Computed values

intermetallic TiMoCoAl (F-43m, cubic) was studied in DFT (PBE), where its length of lattice vector a equals 6.145 Å, its ρ_calc equals 6.577 g cm⁻³ and its mean nearest-neighbour distance equals 2.661 Å.
Within DFT (PBEsol), Fe2Co2BC (Pm) (+3% uniaxial strain along [100]) is found to have a cell volume per atom of 9.3 Å³ per atom.
Zr2Ag (Cmcm) was studied in DFT (PBE), where its ΔHf equals 0.00 eV per atom.
potassium lithium selenide (KLiSe2) (P63/mmc, hexagonal) was studied in SevenNet-0 (machine-learned potential) (remark: without LO-TO splitting), where its highest Γ-point phonon frequency equals 270 cm⁻¹.